DFT results

Compound & Case & Theory & Remark & Result \\
\hline
shorted metal-ferroelectric-metal structure of Pca2_1 Hf$_{0.5}$Zr$_{0.5}$O$_2$(001) with Mo(110) as top and bottom electrodes & 8 cation planes thick, ordered alloy, bcc Mo strained to fit the film, abrupt single-domain model, polarization counted from cubic fluorite, with 1/2 O removed and 1/2 N added for each outermost cation at its top interface, polarized toward the top interface & r2SCAN+rVV10 & the same calculation in HSE06 missed its lab check & electron barrier (interface that the polarization points away from) 1.62 eV; electron barrier (interface that the polarization points toward) 1.34 eV; hole barrier (interface that the polarization points away from) 3.01 eV; hole barrier (interface that the polarization points toward) 3.29 eV \\
free-standing (111) slab of polar orthorhombic (Pca21) ZrO$_2$ with 2 cation layers & without surface passivation, polar axis along [001] & r2SCAN+rVV10 & not checked against measurements & energy of the crystal that it was cut from relative to the bulk monoclinic (P21/c) phase 34.8 meV per cation; vacuum level at the polarization's positive face minus that at its negative face -0.35 eV \\